When the etch step (*Si)2(*SiCl)SiCl → the surface without it + SiCl2(g) (SiCl2 leaving, with its neighbour's Cl; doped with As; As in place of a subsurface Si, two bonds from the site) on Cl-terminated Si(100)-(2×1) (one Cl per dimer atom) (1.18 nm² cell) is calculated with r2SCAN+rVV10 (remark: a state is metallic, and so sensitive to the k-mesh; for the first to leave a perfect terrace; for very heavy doping, and the dopant's effect is uncertain by about 0.1 eV), the ZPE correction to the reaction energy, separated products is -0.13 eV.

When an O atom (neighbours Ga at 1.85 Å (which has 4 O), Ga at 1.89 Å (4 O), Zn at 2.13 Å (2 O), Zn at 2.20 Å (5 O); 3.36 Å from the defect) at an O vacancy holding one H (charge -1; as H on metal; the missing O was bonded to 1 Ga and 3 Zn; nearest metals Zn at 1.6 Å, Zn at 2.2 Å, Zn at 2.2 Å, Ga at 2.3 Å and Zn at 3.3 Å) in gallium zinc oxide (amorphous, 1 Ga per 5 Zn) is calculated with r2SCAN ΔSCF (remark: not checked against measurements; a learned potential made the glass; it may ionize in a larger cell; metals trap two of the electrons, and in HSE06 such forms are almost never as stable as charge +1; without the cell's charged background, about 0.2 eV higher per unit of positive charge), the O 1s BE shift vs. mean O BE of the defect-free film is -0.06 eV.

We ran RPBE//rev-vdW-DF2 on the reaction Pt(CH3)3(Cp)* + O* → Pt(CH3)3* + cyclo[CH(O)CHCHCHCH]* on Pt(111) (remark: this method puts whole depositions too far uphill) and found that its reaction energy E$_{rxn}$, non-interacting separate adsorbates is -1.72 eV.

We ran LAK on r2SCAN geometries on an In atom (bonded to 5 O at 2.06 to 2.30 Å) in indium zinc oxide (amorphous, 1 In per 3 Zn) (defect-free, quenched sample 5) (remark: such values missed their lab check, which had only other elements; a learned potential made the glass) and found that its nuclear quadrupole interaction constant C_Q(¹¹⁵In) is -256 MHz.